Simulation summary

Q: What does rev-vdW-DF2//r2SCAN+rVV10 give for the removal of one surface atom as H2O(g) on initially bare amorphous InGaZnO4 surface at an adsorbed HBr coverage of 3.4 nm⁻² (surface area of 1.16 nm² per cell) (remark: not checked against measurements; a rebuilt layer, which a real surface needn't reach; an upper bound; one patch of a glass that a learned potential made)?
A: The removal energy at the easiest site found, with any ligands taken from the surface is 1.66 eV.

Q: What does r2SCAN+rVV10//rev-vdW-DF2 give for SiH4 adsorbed on Si-terminated C54-TiSi2(111) precovered with 10.3 Cl per nm² (1.36 nm² cell) (remark: the layer has a lower arrangement that the search missed; may include a further rebuilding of the surface; a rough estimate, and no saddle; the path's top lies elsewhere)?
A: The energy for the molecule to squeeze through the adlayer, with the gas-phase molecule as zero is 0.56 eV.